First-principles data

Al2Cu3Zn3Ca4 in Pm, #6 was studied in r2SCAN, where its mean distance from Zn to its 12 nearest neighbours equals 2.957 Å and its mean distance from Cu to its 12 nearest neighbours equals 2.949 Å.
Within r2SCAN, CrZn3Ir5 in Imm2 is found to have a mean distance from Zn to its 12 nearest neighbours of 2.699 Å.
Within r2SCAN, Pd10IrZn5 in Immm, #71 is found to have a mean distance from Zn to its 12 nearest neighbours of 2.743 Å.
AuZnPt2 in C2/c, #15 was studied in r2SCAN, where its mean distance from Zn to its 12 nearest neighbours equals 2.785 Å and its mean distance from Au to its 12 nearest neighbours equals 2.810 Å.